Computed values

Calculations on a C atom (in C5H7O2; bonded to 3 H and C; C-C 1.48 Å) of reacted acetylacetone (enol) (split into C5H7O2 (on Si) and H (on O)) on dried a-SiO2 with strained, exposed Si atoms and 1.4 free OH groups per nm² (adsorbed at an areal density of 0.69/nm²) with PBEsol ΔSCF on r²SCAN+rVV10 geometries (remark: its lab check passed, but had no case like this; one small patch, and a learned potential made the glass; the surface is metastable, as it has a lower form; other products may be lower) yield a core-level C 1s binding energy (from the vacuum level of the adsorbate-free surface, calibrated to one measured line) of 291.72 eV.